1. α-stannous oxide [P4/nmm, #129], neutral point defect V_O, 32-atom supercell at -0.75% (001) epitaxial strain: rVV10 electronic DOS in a window of about ±0.4 eV centered on the Fermi energy 0.057 states/eV per atom
2. C15 W2Hf: PBEsol electronic DOS in a window of about ±0.4 eV centered on the Fermi energy 0.444 states/eV per atom
3. Al2Hf4CN [P-3m1, #164], neutral point defect V_Hf (next to 3 N), 32-atom supercell: rev-vdW-DF2 electronic DOS in a window of about ±0.4 eV centered on the Fermi energy 0.327 states/eV per atom
4. Ag2As2S3Te2Se [Cm, #8]: PBEsol electronic DOS in a window of about ±0.4 eV centered on the Fermi energy 0.242 states/eV per atom
5. gallium bismuthide [P4/nmm, #129]: PBE electronic DOS in a window of about ±0.4 eV centered on the Fermi energy 0.363 states/eV per atom
6. Hf5ZrC6 [C2/m], neutral Hf vacancy (site 1 of 3), 24-atom cell: optB88-vdW electronic DOS in a window of about ±0.4 eV centered on the Fermi energy 0.324 states/eV per atom
7. Ta2Be [I4/mcm, #140]: PBE electronic DOS in a window of about ±0.4 eV centered on the Fermi energy 0.686 states/eV per atom
8. half-Heusler BiPtLu: PBEsol electronic DOS in a window of about ±0.4 eV centered on the Fermi energy 0.092 states/eV per atom
9. CaMnSi [P4/nmm], Fe substituting for Mn, 25% Fe: RPBE electronic DOS in a window of about ±0.4 eV centered on the Fermi energy 0.649 states/eV per atom, electron spin polarization in an energy window around EF -18.97 %, net spin magnetisation per cell 7.551 Bohr magnetons, maximum site-projected spin moment 2.205 Bohr magnetons
10. Be2CaGe2 [P4/nmm, #129], neutral point defect Be_Ge (4-fold site), 30-atom supercell: PBE electronic DOS in a window of about ±0.4 eV centered on the Fermi energy 0.185 states/eV per atom
11. GeBiTe2 [R-3m, #166]: PBE electronic DOS in a window of about ±0.4 eV centered on the Fermi energy 0.505 states/eV per atom
12. LiAl [I41/amd], Ga substituting for Li, under -0.75% of biaxial strain in the (001) plane, 1 in 16: r2SCAN electronic DOS in a window of about ±0.4 eV centered on the Fermi energy 0.163 states/eV per atom